Computed values

gamma-CuBr (F4̄3m) (relaxed from I4̄m2) was studied in DFT (LDA), where its formation energy from the elements equals -0.43 eV atom⁻¹. As measured, it has a formation enthalpy of -25 kcal/mol (298 K).
AlSb (P4/mmm) was studied in RPBE, where its DOS within ~0.2 eV of EF equals 0.551 states/eV per atom and its mean carrier speed at the Fermi energy equals 12.49 10⁵ m/s.
Within GFN1-xTB (tight binding), monoclinic PdNi₇Si₈ (Cm) (-3% (001) biaxial strain) (remark: doubtful: it relaxed to a cell whose proportions differ from the given one's by over 8%) is found to have an E(ε) − E(0) of 10.95 meV per atom and a direction-averaged in-plane stress σip (positive for tension) of -3.956 GPa.
InGa4P5 (Imm2) (+1.5% uniaxial strain along [100]) was studied in GFN1-xTB (tight binding), where its E(ε) − E(0) equals 1.521 meV per atom and its σ (uniaxial, tension positive) equals 1.419 GPa.